Simulation summary

With DFT (r2SCAN), we obtain for the bcc Mo Σ13 (431)[-111] symmetric tilt grain boundary containing Sn (one segregated atom for every 1.01 nm² of boundary) (remark: not checked against measurements) a free surface segregation energy E_seg (bulk Mo substitutional reference, most stable site on either fracture surface, exothermic negative) of -2.72 eV.